{"formula": "L12 CoPt₃", "case": "cobalt-site chromium (CrCo), on 1 of 8 sublattice sites", "xc": "WC", "remark": "doubtful", "net spin moment of the cell [μB]": 21.79}
{"formula": "SnS₂ (tin disulfide)", "case": "sulfur-site antimony (SbS) in a sheet, on 1 of 24 sublattice sites", "xc": "DFT (PBEsol)", "net spin moment of the cell [μB]": 1, "largest spin moment on one atom [μB]": 0.183}
{"formula": "silver mercury aluminum telluride (AgHg₂AlTe₄)", "sg": "I4̄2m, no. 121", "case": "mercury-site gallium (GaHg), on 1 of 8 sublattice sites", "xc": "DFT (PBEsol)", "remark": "doubtful", "net spin moment of the cell [μB]": 0.236, "largest spin moment on one atom [μB]": 0.041}
{"formula": "cesium indium fluoride (Cs₂InF₅)", "sg": "P4/mmm, no. 123", "case": "neutral fluorine vacancy defect (VF) (5-fold site), supercell of 32 atoms", "xc": "r2SCAN meta-GGA", "net spin moment of the cell [μB]": 1, "largest spin moment on one atom [μB]": 0.137}
{"formula": "NiAl", "sg": "P-3m1", "case": "Ga substituting for Al (next to 9 Al and 3 Ni), 1 in 27", "xc": "r2SCAN meta-GGA", "remark": "doubtful: the cells may be in different spin or electronic states, so their differences needn't come from the stated change", "net spin moment of the cell [μB]": 12.1}
{"formula": "zinc vanadium fluoride (ZnVF₅)", "sg": "C2/c, no. 15", "case": "neutral fluorine vacancy defect (Va_{F}) (site 2 of 3), supercell of 28 atoms", "xc": "optB88-vdW", "net spin moment of the cell [μB]": 9, "largest spin moment on one atom [μB]": 2.449}
{"formula": "LuVO₄ (lutetium orthovanadate)", "sg": "C2/c, no. 15", "case": "vanadium-site iridium (Ir_{V}), on 1 of 4 sublattice sites", "xc": "OFR2", "net spin moment of the cell [μB]": 1.999, "largest spin moment on one atom [μB]": 1.019}
{"formula": "K3NiO2", "sg": "P41212", "case": "neutral K vacancy (4-fold site), 24-atom cell", "xc": "r2SCAN+rVV10", "net spin moment of the cell [μB]": 5, "largest spin moment on one atom [μB]": 1.002}
{"formula": "NaBiHf2O6", "sg": "C2/m", "case": "Nb substituting for Hf, 1 in 6", "xc": "AK13", "net spin moment of the cell [μB]": 1}
{"formula": "ZnSi₃O₇", "sg": "Cc, no. 9", "case": "neutral zinc vacancy defect (VZn), supercell of 44 atoms", "xc": "DFT (PBEsol)", "net spin moment of the cell [μB]": 2, "largest spin moment on one atom [μB]": 0.604}
{"formula": "Ag2HgSnSe4", "sg": "Pmn21", "case": "Fe substituting for Ag, 1 in 8", "xc": "HSEsol", "net spin moment of the cell [μB]": 4.999, "largest spin moment on one atom [μB]": 3.758}
{"formula": "α-CuP₂O₄H₄", "case": "phosphorus-site silicon (SiP), 12.5% Si-doped", "xc": "PBEsol+D3(BJ)+U", "net spin moment of the cell [μB]": 3, "largest spin moment on one atom [μB]": 0.748}
{"formula": "Al5PSb4", "sg": "I-4", "case": "neutral Al vacancy (next to 4 Sb), 40-atom cell", "xc": "DFT (PBEsol)", "remark": "doubtful: the moment doesn't fit the electron count, so bands are partly filled on this k-mesh", "net spin moment of the cell [μB]": 0.745, "largest spin moment on one atom [μB]": 0.056}
{"formula": "indium rhodium fluoride (InRhF₆)", "sg": "R3̄, no. 148", "case": "rhodium-site nickel (NiRh), on 1 of 4 sublattice sites", "xc": "WC", "remark": "doubtful", "net spin moment of the cell [μB]": 3}
{"formula": "Rb2Cu2HfTe4", "sg": "C222", "case": "Sb substituting for Te, 1 in 16", "xc": "r2SCAN meta-GGA", "net spin moment of the cell [μB]": 1, "largest spin moment on one atom [μB]": 0.225}
{"formula": "VSe (vanadium monoselenide)", "sg": "Cmcm, no. 63", "case": "vanadium-site hafnium (Hf_{V}), on 1 of 16 sublattice sites", "xc": "DFT (PBEsol)", "remark": "doubtful: the moment doesn't fit the electron count, so bands are partly filled on this k-mesh", "net spin moment of the cell [μB]": 1.163, "largest spin moment on one atom [μB]": 2.085}
{"formula": "titanium manganese telluride (TiMnTe₄)", "sg": "P3̄m1, no. 164", "case": "titanium-site tin (SnTi), on 1 of 4 sublattice sites", "xc": "TASK", "remark": "doubtful", "net spin moment of the cell [μB]": 11.8}
{"formula": "magnesium cadmium mercury sulfide (MgCdHg₂S₄)", "sg": "I4̄2m, no. 121", "case": "cadmium-site thallium (TlCd), on 1 of 8 sublattice sites", "xc": "r2SCAN meta-GGA", "remark": "doubtful: the moment doesn't fit the electron count, so bands are partly filled on this k-mesh", "net spin moment of the cell [μB]": 0.750, "largest spin moment on one atom [μB]": 0.154}
{"formula": "BeZnTe2", "sg": "Cm", "case": "In substituting for Zn (site 2 of 2), 1 in 8", "xc": "DFT (PBEsol)", "remark": "doubtful: it relaxed to a cell whose proportions differ from the given one's by over 8%", "net spin moment of the cell [μB]": 0.239, "largest spin moment on one atom [μB]": 0.050}
{"formula": "silver copper titanium sulfide (Ag₂Cu₂TiS₄)", "sg": "I4̄2m, no. 121", "case": "sulfur-site antimony (SbS), on 1 of 16 sublattice sites", "xc": "DFT (PBEsol)", "remark": "doubtful", "net spin moment of the cell [μB]": 0.332, "largest spin moment on one atom [μB]": 0.046}
{"formula": "calcium gallium oxide (CaGa₄O₇)", "sg": "C2/c, no. 15", "case": "calcium-site titanium (TiCa), on 1 of 4 sublattice sites", "xc": "r2SCAN+rVV10", "remark": "doubtful: the moment doesn't fit the electron count, so bands are partly filled on this k-mesh", "net spin moment of the cell [μB]": 1.778, "largest spin moment on one atom [μB]": 1.267}
{"formula": "nickel gallium aluminum oxide (NiGaAlO₄)", "sg": "Imma, no. 74", "case": "neutral gallium-on-nickel antisite defect (GaNi), supercell of 28 atoms", "xc": "r2SCAN meta-GGA", "remark": "not the ground state; doubtful: the moment doesn't fit the electron count, so bands are partly filled on this k-mesh", "net spin moment of the cell [μB]": 5.294, "largest spin moment on one atom [μB]": 1.564}
{"formula": "barium lanthanum tantalum oxide (Ba₂LaTaO₆)", "sg": "R3̄, no. 148", "case": "barium-site bismuth (BiBa), on 1 of 6 sublattice sites", "xc": "DFT (PBEsol)", "net spin moment of the cell [μB]": 1, "largest spin moment on one atom [μB]": 0.235}
{"formula": "AgNCO", "sg": "P2₁/m, no. 11", "case": "silver-site nickel (NiAg), on 1 of 8 sublattice sites", "xc": "rVV10", "net spin moment of the cell [μB]": 1, "largest spin moment on one atom [μB]": 0.863}